DFT results

crystal & space group & system & method & remark & result \\
\hline
tetragonal LaNi$_{9}$In$_{2}$ & P4/mbm & - & r2SCAN+rVV10 & - & N(E) within ~0.4 eV of E$_{F}$ 0.924 states/eV per atom; spin polarization near E$_{F}$ -45.36 %; maximum spin magnetic moment on a single atom 0.491 Bohr magnetons \\
WAl5 & P6322 & Hf substituting for W, 1 in 6 & DFT-PBEsol & - & N(E) within ~0.4 eV of E$_{F}$ 0.256 states/eV per atom \\
Ag5Pd3 & C2/m & - & DFT-PBEsol & - & N(E) within ~0.4 eV of E$_{F}$ 0.427 states/eV per atom; ΔH$_{mix}$ from the P63/mmc end members Ag and Pd -47.16 meV per atom \\
NbMo3Se6Te2 & P3m1 & neutral Mo vacancy (site 2 of 3), 36-atom cell & MS-B86bl & - & N(E) within ~0.4 eV of E$_{F}$ 0.443 states/eV per atom \\
tetragonal Mg$_{2}$Rh$_{2}$Al & P4/mbm & - & vdW-DF-cx & - & N(E) within ~0.4 eV of E$_{F}$ 0.272 states/eV per atom \\
hexagonal niobium(II) sulfide (NbS) & P$\bar{6}$m2 & $\mathrm{Se_{S}}$, doped with 3.7% selenium & r2SCAN+SOC & - & N(E) within ~0.4 eV of E$_{F}$ 0.588 states/eV per atom \\
orthorhombic ordered Hf$_{0.5}$Zr$_{1.5}$N & Cmmm & $\mathrm{Vac_{N}}^{0}$ (site 3 of 3), 24-atom simulation cell & DFT-PBEsol & - & N(E) within ~0.4 eV of E$_{F}$ 0.603 states/eV per atom \\
trigonal K$_{2}$MgCoH$_{6}$ & P$\bar{3}$ & $\mathrm{Li_{i}}^{0}$, 30-atom simulation cell & DFT-r2SCAN & - & N(E) within ~0.4 eV of E$_{F}$ 0.238 states/eV per atom \\
monoclinic HfZr$_{2}$NbZn$_{8}$ & Cm & - & r2SCAN+SOC & - & N(E) within ~0.4 eV of E$_{F}$ 0.861 states/eV per atom \\
tetragonal IrAu$_{8}$ & I4/mmm & $\mathrm{Cu_{Au}}$ (next to 11 Au and 1 Ir), doped with 4.17% copper & r2SCAN+D3(BJ)-ATM+SOC & - & N(E) within ~0.4 eV of E$_{F}$ 0.534 states/eV per atom \\
D019 titanium trialuminide & - & $\mathrm{Vac_{Ti}}^{0}$, 48-atom simulation cell & MVS & - & N(E) within ~0.4 eV of E$_{F}$ 0.438 states/eV per atom \\
cubic Sc$_{3}$SiC & Pm$\bar{3}$m & - & DFT-HSE06 & - & N(E) within ~0.4 eV of E$_{F}$ 0.373 states/eV per atom \\
CaY2Al9 & R-3m & - & vdW-DF2 & - & N(E) within ~0.4 eV of E$_{F}$ 0.467 states/eV per atom \\
FeNi5P & P4/mmm & - & DFT-PBEsol & - & N(E) within ~0.4 eV of E$_{F}$ 0.648 states/eV per atom; spin polarization near E$_{F}$ -32.57 %; maximum spin magnetic moment on a single atom 3.070 Bohr magnetons \\
tetragonal ditantalum silicide (Ta$_{2}$Si) & I4/mcm & $\mathrm{Ge_{Ta}}$, substituted fraction x = 1/16 & DFT-PBEsol & - & N(E) within ~0.4 eV of E$_{F}$ 0.577 states/eV per atom \\
TiVMo2Pd2 & Imma & - & DFT-PBEsol & - & N(E) within ~0.4 eV of E$_{F}$ 0.697 states/eV per atom; G$_{VRH}$ 82.83 GPa; isotropic Young's modulus in the Voigt–Reuss–Hill (VRH) scheme 220.1 GPa; max. Γ phonon freq. (computed cell) 289.6 cm⁻¹; ΔE$_{mix}$ vs. P4/nmm VMoPd and P4/nmm TiMoPd -7.039 meV per atom; Poisson's ratio (Voigt–Reuss–Hill average) 0.329 \\
hexagonal ScNi$_{2}$Si & P6$_{3}$/mmc & $\mathrm{Vac_{Ni}}^{0}$, 32-atom simulation cell & DFT-PBEsol & - & N(E) within ~0.4 eV of E$_{F}$ 0.550 states/eV per atom \\
trigonal Pt$_{3}$S$_{2}$Se$_{2}$Te$_{2}$ & P3m1 & - & DFT-r2SCAN & - & N(E) within ~0.4 eV of E$_{F}$ 0.306 states/eV per atom \\
tetragonal RuPtAl$_{2}$ & P4/mmm & - & DFT-r2SCAN & - & N(E) within ~0.4 eV of E$_{F}$ 0.167 states/eV per atom \\
orthorhombic Au$_{8}$CuSn$_{2}$ & Immm & $\mathrm{Vac_{Au}}^{0}$ (10-fold site), 33-atom simulation cell & DFT-HSE06 & - & N(E) within ~0.4 eV of E$_{F}$ 0.270 states/eV per atom \\
monoclinic As$_{2}$Te$_{5}$ & C2/m & $\mathrm{Vac_{Te}}^{0}$ (2-fold site), 35-atom simulation cell & HSE06+D3(BJ) & - & N(E) within ~0.4 eV of E$_{F}$ 0.204 states/eV per atom \\
triclinic SrAg$_{3}$Ga$_{9}$ & P$\bar{1}$ & $\mathrm{Vac_{Ga}}^{0}$ (site 4 of 5), 26-atom simulation cell & DFT-HSE06 & doubtful: a label or description may not fit the structure that was computed & N(E) within ~0.4 eV of E$_{F}$ 0.279 states/eV per atom \\
5H-CaAlSi & - & $\mathrm{Cd_{Ca}}$ (site 3 of 3), substituted fraction x = 1/15 & vdW-DF2 & - & N(E) within ~0.4 eV of E$_{F}$ 0.313 states/eV per atom \\
cubic TiTa$_{6}$W & Pm$\bar{3}$ & $\mathrm{Zr_{W}}$, substituted fraction x = 1/4 & DFT-PBEsol & - & N(E) within ~0.4 eV of E$_{F}$ 1.048 states/eV per atom \\
B1 hafnium(IV) carbide & - & $\mathrm{Bi_{Hf}}$, substituted fraction x = 1/16 & DFT-r2SCAN & - & N(E) within ~0.4 eV of E$_{F}$ 0.198 states/eV per atom \\
Ni3C & R-3c & S substituting for C, 1 in 8 & DFT-HSE06 & - & N(E) within ~0.4 eV of E$_{F}$ 0.352 states/eV per atom \\
monoclinic Y$_{3}$Cu$_{2}$Ga$_{7}$ & C2/m & $\mathrm{Si_{Ga}}$ (7-fold site), substituted fraction x = 1/21 & DFT-PBEsol & - & N(E) within ~0.4 eV of E$_{F}$ 0.301 states/eV per atom \\
trigonal Ba$_{3}$CaIr$_{2}$O$_{9}$ & P$\bar{3}$m1 & $\mathrm{N_{O}}$ (next to 2 Ir), doped with 11.1% nitrogen & HISS & - & N(E) within ~0.4 eV of E$_{F}$ 0.076 states/eV per atom; spin polarization near E$_{F}$ -99.44 %; total spin magnetic moment of the cell 1 Bohr magnetons; maximum spin magnetic moment on a single atom 0.232 Bohr magnetons \\
trigonal FeZn$_{2}$Al$_{6}$ & P31m & - & DFT-HSE06 & - & N(E) within ~0.4 eV of E$_{F}$ 0.304 states/eV per atom \\
trigonal ordered Hf$_{0.6}$Ti$_{0.4}$Se$_{2}$ & P$\bar{3}$m1 & - & rVV10 & - & N(E) within ~0.4 eV of E$_{F}$ 0.280 states/eV per atom \\
tetragonal Ca$_{2}$MgPt$_{7}$P$_{3}$ & I$\bar{4}$m2 & $\mathrm{Vac_{Pt}}^{0}$ (site 4 of 4), 26-atom simulation cell & optPBE-vdW & - & N(E) within ~0.4 eV of E$_{F}$ 0.398 states/eV per atom \\
tetragonal CeNiSb$_{2}$ & P4/nmm & - & DFT-r2SCAN & - & N(E) within ~0.4 eV of E$_{F}$ 1.783 states/eV per atom \\